Simulation summary

Formula & Space group & Functional & Result \\
\hline
MgGeN$_{2}$ (magnesium germanium nitride) & No. 122 & DFT-r2SCAN & elastic constant (C11) 257 GPa; elastic constant (C12) 104 GPa; elastic constant (C13) 141 GPa; elastic constant (C33) 193 GPa; elastic constant (C44) 146 GPa; elastic constant (C66) 110 GPa \\
Hf$_{3}$ZrBN$_{3}$ & No. 221 & DFT-r2SCAN & elastic constant (C11) 514 GPa; elastic constant (C12) 112 GPa; elastic constant (C44) 160 GPa \\
Ti-Pt-Zn compound Ti$_{4}$Pt$_{5}$Zn & No. 123 & DFT-r2SCAN & elastic constant (C11) 383 GPa; elastic constant (C12) 79.5 GPa; elastic constant (C13) 153 GPa; elastic constant (C33) 328 GPa; elastic constant (C44) 109 GPa; elastic constant (C66) 54.7 GPa \\
LaAsO$_{3}$ & No. 14 & DFT-r2SCAN & elastic constant (C46) -13.6 GPa \\